crystal & space group & case & theory & remark & result \\
\hline
bare TiN(100) slab & - & MoOF4 adsorbed on a full inhibitor layer of butanethiol (bound by BuSH → C4H9S* + ½ H2; 5.6 per nm²), less one molecule per cell,, cell footprint 1.78 nm², gas pressure set to 10 Pa & transition-state theory on r²SCAN+rVV10 & not checked against measurements; it binds more strongly between the inhibitors; the adsorbed precursor is ionized, so this holds only at about one per cell; the reference layer relaxed to a lower form; with estimated vibrations & log10(θ) at adsorption-desorption equilibrium for the intact molecule, 400 °C, reactions ignored -6.1 \\
TiO2 crystallized in the anatase phase & - & epitaxial (001) film at -2% misfit strain, I41/amd symmetry, undistorted anatase axes with a ≤ b, single-domain state at 0 K, strain held fixed & r²SCAN+rVV10 with its own Born charges and ε∞ & this method missed its lab check & εa(0) 38.2; static κ along the b axis 38.2; static permittivity parallel to the c axis 26.2 \\
aqueous conversion of [CeCl2(H2O)7]⁺ (capped square antiprismatic, doublet) to [CeCl2(H2O)6]⁺ (square antiprismatic, doublet) & - & equation balanced using liquid H2O & r²SCAN-D4/SMD//B3LYP-D4 with no outer waters & not checked against measurements; Ce's f orbital was held fixed, which can move it by several kJ/mol & standard Gibbs energy change at 25 °C 2.7 kJ mol⁻¹ \\
bare (0001)-oriented ruthenium surface & - & N atom (bonded to 2 C and Zr) of intact adsorbed Zr(NMe2)4, adsorbed at a surface density of 0.99 × 10¹⁴ per cm² & RPBE ΔSCF on r²SCAN+rVV10 geometries & its lab check passed, but had no case like this; the hole is probably overscreened in this small cell; a charge-transfer final state, so the main line may lie higher & binding energy of the N 1s photoemission line (zero at the Fermi level, calibrated using one measured line) 397.87 eV \\
amorphous Al2O3 with 7.2 OH per nm² & - & reaction [C2H3O2]* + Mo(cht)(CO)3 → [C2H3O2]Mo(cht)(CO)2* + CO (Mo(cht)(CO)3 = tricarbonyl(cycloheptatriene)molybdenum) at a full inhibitor layer of acetic acid (bound by AcOH + OH* → C2H3O2* + H2O; 5.4 per nm²), 1.11 nm² cell, gas at 10 Pa & transition-state theory on optB88-vdW//r²SCAN+rVV10 & not checked against measurements; one patch of a glass that a learned potential made; the reference layer relaxed to a lower form; the slab has a lower form; with estimated vibrations & Arrhenius activation energy for desorption of the gaseous product at 250 °C 0.30 eV; log10 k_des (k_des in s⁻¹) for the gaseous product at 250 °C 11.4 \\
gaseous Mn(CO)4 & - & name: tetracarbonylmanganese & ωB97X-D3(BJ) & a ground state's spin is unsure & zero point energy (ZPE) 0.895 eV \\
CsCl-type LiAg & Pm-3m & r2SCAN structure & HSE06 hybrid DFT & - & ρ₀λ product (constant mean free path approximation) 9.60 ×10⁻¹⁶ Ω m² \\
fluorinated (-111)-oriented slab of monoclinic ZrO2 with 18.0 × 10¹⁴ fluorine atoms per cm² & - & reaction Zr* + 4 F* + 3 HBr(g) → Zr vacancy + ZrFBr3(g) + 3 HF(g) at a top Zr atom (originally bonded to already come out onto the surface, 6.4 Å from its site, and has 6 F), rebuilt surface structure, A_cell = 1.33 nm² & rev-vdW-DF2//r²SCAN+rVV10 & r2SCAN+rVV10 missed its lab check on which materials etch; the surface has many rebuilt forms, and lower ones may exist; the surface is metastable, as it has a lower form & ΔE_overall per atom removed 2.67 eV \\
amorphous In-Ga-Zn oxide (In:Ga:Zn = 4:1:1) & - & O atom (bonded to 4 In; 3.29 Å from the defect) at an O vacancy (charge 0; the missing O was bonded to 3 In and 1 Ga; nearest metals Ga at 1.5 Å, In at 1.8 Å, In at 2.3 Å, In at 2.8 Å and In at 3.8 Å) & HSE06 on r²SCAN geometries & such values missed their lab check; a learned potential made the glass & ¹⁷O quadrupole coupling C_Q (eQV_zz/h) -2.23 MHz \\
gaseous IrCp(PH3)⁻ & - & anion of: (cyclopentadienyl)(phosphine)iridium & ωB97M-V//ωB97X-D3(BJ) & - & ground-state 2S + 1 value 2 \\
AlN(10-10) with each surface Al terminated by one F and each surface N by one H & - & etch step *AlF + *NH + HF(g) + HF(g) → *AlF-F + *NH-H + HF(g) (HF splitting its H-F bond over AlF and NH, with a second HF as the proton's relay), A_cell = 0.93 nm² & r²SCAN+rVV10 & not checked against measurements; a better way to the gas may need less & E_des of the gaseous product 0.65 eV \\
4H-SiC & - & V_Si-P_Si complex, 4H polytype, charge -2, spin 1/2, on the hexagonal site of Si and the quasi-cubic site of Si, about C1 symmetry, nucleus: Si with 4 C at 1.83 to 1.91 Å, 1.83 Å from the atom with the most spin, the lower in isotropic coupling's size of 2 such & PBEsol on HSE06 geometries & the isotropic part lacks core polarization & ²⁹Si isotropic hf coupling (Axx + Ayy + Azz)/3 20.1 MHz; ²⁹Si anisotropic hyperfine parameter b (with A∥ = a + 2b) 0.28 MHz \\
aqueous cleavage of the B-N bond of B(OH)2-NHBH2 (a cluster model of boron nitride) by HF with H3O⁺ & - & reactants plus 3 explicit H2O, preformed etchant complex conc. 1 M, associative mechanism & r²SCAN-D4/SMD//B3LYP-D4 & this method missed its lab check; the change with temperature is unreliable & log10(k_Eyring/s⁻¹) per bond at 80 °C with 1 mol/L pre-associated etchant 3.0 \\
amorphous SiO2 film surface with an areal OH density of 4.1/nm² & - & reaction Ru(PhEt)(Et-chd) → Ru(PhEt)* + Et-chd (with further changes of bonds; Ru(PhEt)(Et-chd) = (1-ethyl-1,4-cyclohexadiene)(ethylbenzene)ruthenium), cell footprint 1.45 nm², gas pressure set to 10 Pa & transition-state theory on optB88-vdW//r²SCAN+rVV10 & r2SCAN+rVV10 missed its lab check on sticking probabilities; a higher saddle may lie on the way; a lower path may exist; one patch of a glass that a learned potential made; other bonds change too; the adsorbed and transition states count from slightly different forms of the surface; the adsorbed product is no minimum; the products lie above the transition state; the slab has a lower form & lg(r_net / s⁻¹) per site, competing pathways excluded, T = 150 °C -4.3; lg(r_net / s⁻¹) per site, competing pathways excluded, T = 250 °C -1.8; lg(r_net / s⁻¹) per site, competing pathways excluded, T = 350 °C -1.8; lg(r_net / s⁻¹) per site, competing pathways excluded, T = 450 °C -1.8 \\
Rh self-diffusion along the coincidence interface of Rh(111) with O-terminated α-quartz SiO2(0001) & - & periodic interface cell with 13:4 surface cells, 13.9° between the lattices, SiO2 strain -1.5% × -1.5% & GGA-PBEsol & the same calculation in r2SCAN missed its lab check; an idealized interface & rhodium vacancy migration barrier in the [-101] direction 1.98 eV; rhodium vacancy migration barrier in the [1-21] direction 1.98 eV \\
gaseous Ba(OH) & - & name: hydroxobarium & ωB97M-V//ωB97X-D3(BJ) & - & proportion of Ba 6s character in the vertically ionised molecular orbital 90 %; fraction of the vertically ionized orbital outside the occupied free-atom shells 10 %; RMS radius of the vertically ionized orbital 2.8 Å \\